First-principles data

the surface reaction CH3C(CH)CH3_ads → CH3C(C)CH3_ads + H_ads on single-crystal Ru(10-11) was studied in RPBE//rev-vdW-DF2 (remark: not checked against measurements), where its reaction energy E_rxn, non-interacting separate adsorbates equals -0.57 eV. Within RPBE//rev-vdW-DF2, the reaction H2* + I* → HI* + H* on Mo(111) (remark: not checked against measurements) is found to have a reaction energy E_rxn, non-interacting separate adsorbates of 1.55 eV.